Simulation summary

[PBEsol ΔSCF on r2SCAN+rVV10 geometries] clean Ru(0001) surface, surface Ru atom (bonded to 9 Ru, and to Si of the adsorbate; level with the adsorbate-free surface's top heavy atom) beside the adsorbed product of the step SiCl4 → SiCl3* + Cl*, surface concentration Γ = 0.99 nm⁻² (remark: its lab check passed, but had no case like this; the product may have lower forms): Ru 3d5/2 BE (vs. EF, one-point calibration to experiment) = 279.68 eV, binding energy offset of the ruthenium 3d5/2 photoemission peak from the substrate's own peak = -0.31 eV